Crystal; Space group; System; Theory; Remark; Result
SrPtZn; P-6m2; (11-20) facet, 6.5 Å thick layer; optB88-vdW; -; density of states N(E) averaged over approximately EF ± 0.2 eV 0.390 states/eV per atom
CaLa4Y; P4/mmm; (110) facet, 10.4 Å thick layer; PBEsol; -; density of states N(E) averaged over approximately EF ± 0.2 eV 1.750 states/eV per atom
La5Ag4Cu; P4/mmm; (101) surface, 3.6 Å film; vdW-DF-cx; -; density of states N(E) averaged over approximately EF ± 0.2 eV 1.470 states/eV per atom
Cu5In; Cmmm; (100) facet, 5.7 Å thick layer; vdW-DF-C09; -; density of states N(E) averaged over approximately EF ± 0.2 eV 0.323 states/eV per atom
Mg2Zr2Ti; I4/mmm; (110) facet, 6.4 Å thick layer; PBEsol; -; density of states N(E) averaged over approximately EF ± 0.2 eV 1.405 states/eV per atom
V2Mo13; P-1; (010) surface, 12.7 Å film; r2SCAN; -; density of states N(E) averaged over approximately EF ± 0.2 eV 0.690 states/eV per atom
PtNiZn3; C2/c; -; PBEsol; -; "density of states N(E) averaged over approximately EF ± 0.2 eV 0.302 states/eV per atom; Hill shear modulus 55.16 GPa; VRH Young's modulus 149.0 GPa; VRH Poisson's ratio 0.350; polycrystalline longitudinal elastic wave velocity vl 4.559 km s⁻¹; transverse elastic wave velocity in the polycrystal 2.188 km s⁻¹"
Ag; Fm-3m; -; HSE06; -; "density of states N(E) averaged over approximately EF ± 0.2 eV 0.232 states/eV per atom; Fermi-surface average of vF 16.27 10⁵ m/s"
Cu5Al; P-62m; (10-10) surface, 11.5 Å film; r2SCAN; -; density of states N(E) averaged over approximately EF ± 0.2 eV 0.359 states/eV per atom
InNiO3; Pnma; (001) facet, 7.6 Å thick layer; PBEsol; -; "density of states N(E) averaged over approximately EF ± 0.2 eV 0.317 states/eV per atom; spin polarisation near the Fermi level -45.37 %; max. atomic spin moment ms 0.577 μ_B"
Pd6SnTe2; I4mm; (100) facet, 8.0 Å thick layer; r2SCAN; -; density of states N(E) averaged over approximately EF ± 0.2 eV 0.563 states/eV per atom
Y2NiZn; -; slab model of the (110) surface, thickness ~10 Å, Cu replacing the outermost Y atoms; HSE12; -; density of states N(E) averaged over approximately EF ± 0.2 eV 0.317 states/eV per atom
CaAuBi; F-43m; (110) facet, 14.5 Å thick layer; PBEsol; -; density of states N(E) averaged over approximately EF ± 0.2 eV 0.199 states/eV per atom
Y2Rh2Au; P4/mbm; -; PBEsol; -; "density of states N(E) averaged over approximately EF ± 0.2 eV 0.574 states/eV per atom; Hill shear modulus 36.41 GPa; VRH Young's modulus 99.40 GPa; elastic constant C11 168.1 GPa; elastic constant C12 118.7 GPa; elastic constant C13 95.02 GPa"
MnP-type IrSi; -; (110) facet, 7.0 Å thick layer; r²SCAN+D3(BJ); -; density of states N(E) averaged over approximately EF ± 0.2 eV 0.438 states/eV per atom
MgZr4Cu; P4/mmm; (110) facet, 8.8 Å thick layer; PBEsol; -; density of states N(E) averaged over approximately EF ± 0.2 eV 1.273 states/eV per atom
WCuAl; P3112; -; OFR2; -; density of states N(E) averaged over approximately EF ± 0.2 eV 0.608 states/eV per atom
TaTi2Sn2Se10; C2/m; ultrathin sheet, layer count 2; MS-PBEl; doubtful: the cells may differ in a second way, such as a distortion that only some of them made, so their differences needn't come from the stated change; density of states N(E) averaged over approximately EF ± 0.2 eV 0.287 states/eV per atom
Nb8Ru; I4/mmm; (101) facet, 12.3 Å thick layer; r2SCAN; -; density of states N(E) averaged over approximately EF ± 0.2 eV 0.915 states/eV per atom
SrAg3Ga2; C2/m; (110) facet, 8.2 Å thick layer; mTASK; -; density of states N(E) averaged over approximately EF ± 0.2 eV 0.469 states/eV per atom
CaAg3Ga3; P21/m; (010) facet, 10.9 Å thick layer; PBEsol; -; density of states N(E) averaged over approximately EF ± 0.2 eV 0.423 states/eV per atom
Ag2Cu3In; Cm; (010) surface, 6.1 Å film; optB88-vdW; -; density of states N(E) averaged over approximately EF ± 0.2 eV 0.325 states/eV per atom
CaPdIn2; Cmcm; (001) surface, 11.6 Å film; HSE03; -; density of states N(E) averaged over approximately EF ± 0.2 eV 0.480 states/eV per atom
Pd3Ag2Sn; Cmmm; (010) facet, 18.4 Å thick layer; vdW-DF; -; density of states N(E) averaged over approximately EF ± 0.2 eV 0.269 states/eV per atom
BaCa6; R-3; (11-20) facet, 8.2 Å thick layer; PBEsol; -; density of states N(E) averaged over approximately EF ± 0.2 eV 1.512 states/eV per atom
B19 MoRh; -; -; vdW-DF3-opt2; -; "density of states N(E) averaged over approximately EF ± 0.2 eV 0.781 states/eV per atom; Fermi-surface average of vF 5.161 10⁵ m/s"
Mn2CoNi; I-4m2; (100) facet, 5.2 Å thick layer; r2SCAN; -; "density of states N(E) averaged over approximately EF ± 0.2 eV 0.552 states/eV per atom; spin polarisation near the Fermi level -35.89 %; max. atomic spin moment ms 4.159 μ_B"
SrLa2; P-3m1; (10-10) surface, 6.6 Å film; HSE12s; -; density of states N(E) averaged over approximately EF ± 0.2 eV 1.201 states/eV per atom
TiNb2Mo; Fm-3m; (110) facet, 6.8 Å thick layer; HISS; -; density of states N(E) averaged over approximately EF ± 0.2 eV 0.960 states/eV per atom
Ta3W4Cr; P4/mmm; (110) surface, 11.1 Å film; PBEsol; -; density of states N(E) averaged over approximately EF ± 0.2 eV 0.706 states/eV per atom
BaSr2In3; P4/mmm; (101) facet, 7.7 Å thick layer; r²SCAN+SOC; -; density of states N(E) averaged over approximately EF ± 0.2 eV 0.562 states/eV per atom
TiNiCuAl; -; slab model of the (110) surface, thickness ~8 Å, Pt replacing the outermost Al atoms; HSEsol; -; density of states N(E) averaged over approximately EF ± 0.2 eV 0.458 states/eV per atom